Simulation summary

Calculations on (111) cleavage through a layer of substitutional Al on Ir sites in Ir [Fm-3m] (3.91 Al atoms/nm² (1 per 4 primitive surface cells), charge-neutral supercell, cleaved between atomic layers 2.22 Å apart) with r²SCAN+rVV10 on r²SCAN geometries (remark: the same calculation in r2SCAN missed its lab check) yield a change in the relaxed work of separation per Al atom (its segregation energy from the crystal to the new surface, negative if it embrittles) of -0.15 eV and a relative change in the relaxed work of separation (from the pure crystal's) of -1.5 %.
With r²SCAN+rVV10 on r²SCAN geometries, we obtain for cleavage through a sheet of Al on Cu sites in the (111) plane of Cu [Fm-3m] (6.03 Al per nm² or 1 per 3 primitive cells of the plane, neutral cell, cut between atomic planes 2.06 Å apart) (remark: the same calculation in r2SCAN missed its lab check) a change in the relaxed work of separation per Al atom (its segregation energy from the crystal to the new surface, negative if it embrittles) of -0.30 eV and a relative change in the relaxed work of separation (from the pure crystal's) of -7.8 %.